At the r2SCAN+rVV10 level, Tl2MnSnTe4 in I-42m, No. 121 shows an average on-site harmonic force constant for thallium of 19 N/m, an average on-site harmonic force constant for manganese of 74 N/m, an average on-site harmonic force constant for tin of 144 N/m and an average on-site harmonic force constant for tellurium of 76 N/m.
According to HSE06 + SOC, valence-band holes in Ag2HgGeSeS3 in Cm, No. 8 has a peak thermoelectric power factor per relaxation time at 300 K of 18 ×10¹⁰ W/(m K² s), a peak thermoelectric power factor per relaxation time at 600 K of 41 ×10¹⁰ W/(m K² s) and a peak thermoelectric power factor per relaxation time at 900 K of 57 ×10¹⁰ W/(m K² s).
At the HSE06 + SOC level, n-type conduction in calcium zirconium borate in R-3, No. 148 shows a peak thermoelectric power factor per relaxation time at 300 K of 16 ×10¹⁰ W/(m K² s), a peak thermoelectric power factor per relaxation time at 600 K of 28 ×10¹⁰ W/(m K² s) and a peak thermoelectric power factor per relaxation time at 900 K of 29 ×10¹⁰ W/(m K² s).
According to r2SCAN + SOC, n-type conduction in caesium hexafluoroarsenate in R-3, No. 148 has a Seebeck coefficient at 300 K and a carrier concentration of 1e+18 cm⁻³ of -477 μV/K, a Seebeck coefficient at 300 K and a carrier concentration of 1e+19 cm⁻³ of -282 μV/K, a Seebeck coefficient at 300 K and a carrier concentration of 1e+20 cm⁻³ of -113 μV/K and a Seebeck coefficient at 300 K and a carrier concentration of 1e+21 cm⁻³ of -27 μV/K.
According to r2SCAN + SOC, holes in TlNbOBr4 in C2 has a Seebeck coefficient at 900 K and a carrier concentration of 1e+18 cm⁻³ of 639 μV/K, a Seebeck coefficient at 900 K and a carrier concentration of 1e+19 cm⁻³ of 451 μV/K, a Seebeck coefficient at 900 K and a carrier concentration of 1e+20 cm⁻³ of 261 μV/K and a Seebeck coefficient at 900 K and a carrier concentration of 1e+21 cm⁻³ of 110 μV/K.
According to r2SCAN+rVV10, GaIrS3 in P21/m, No. 11 (600 K) has a median free path ℓ of the phonons that carry heat of 49 nm, a median speed of heat-carrying phonons of 2.5 km/s and a median lifetime of heat-carrying phonons of 16 ps.
According to r2SCAN + SOC, n-type conduction in Pt3Bi2S2 in I213, No. 199 (remark: The undoped crystal's own electrons and holes change the coefficient by 10 μV/K or more up to 10²¹ per cm³ at 300 K, up to 10²¹ at 600 K and up to 10²¹ at 900 K, and the second set's often at heavier doping and lower temperature too. Those values hang on the overlap, and on giving electrons and holes the same relaxation time. r2SCAN can close a real gap) has a Seebeck coefficient at 600 K and a carrier concentration of 1e+18 cm⁻³ of -14 μV/K, a Seebeck coefficient at 600 K and a carrier concentration of 1e+19 cm⁻³ of -14 μV/K, a Seebeck coefficient at 600 K and a carrier concentration of 1e+20 cm⁻³ of -14 μV/K and a Seebeck coefficient at 600 K and a carrier concentration of 1e+21 cm⁻³ of -9 μV/K.
According to r2SCAN+rVV10, Cs3Lu2Cl9 in R-3c, No. 167 (300 K) has a median free path ℓ of the phonons that carry heat of 11 nm, a median speed of heat-carrying phonons of 1.4 km/s and a median lifetime of heat-carrying phonons of 6.0 ps.
According to PBEsol, EuCu4P3 in P4/mmm, No. 123 has a spin-resolved λtr for the minority channel of 0.40.
According to r2SCAN + SOC, holes in HP2-SiS2 in P21/c has a Seebeck coefficient at 600 K and a carrier concentration of 1e+18 cm⁻³ of 758 μV/K, a Seebeck coefficient at 600 K and a carrier concentration of 1e+19 cm⁻³ of 559 μV/K, a Seebeck coefficient at 600 K and a carrier concentration of 1e+20 cm⁻³ of 361 μV/K and a Seebeck coefficient at 600 K and a carrier concentration of 1e+21 cm⁻³ of 167 μV/K.
At the r2SCAN level, PrRhGe3 in I4mm, No. 107 shows a ρ (I ∥ a) at 300 K of 26 μΩ cm and a resistivity parallel to c at 300 K of 28 μΩ cm.
At the r2SCAN + SOC level, electrons in LiDyS2 in R-3m shows a Seebeck coefficient at 900 K and a carrier concentration of 1e+18 cm⁻³ of -660 μV/K, a Seebeck coefficient at 900 K and a carrier concentration of 1e+19 cm⁻³ of -462 μV/K, a Seebeck coefficient at 900 K and a carrier concentration of 1e+20 cm⁻³ of -268 μV/K and a Seebeck coefficient at 900 K and a carrier concentration of 1e+21 cm⁻³ of -104 μV/K.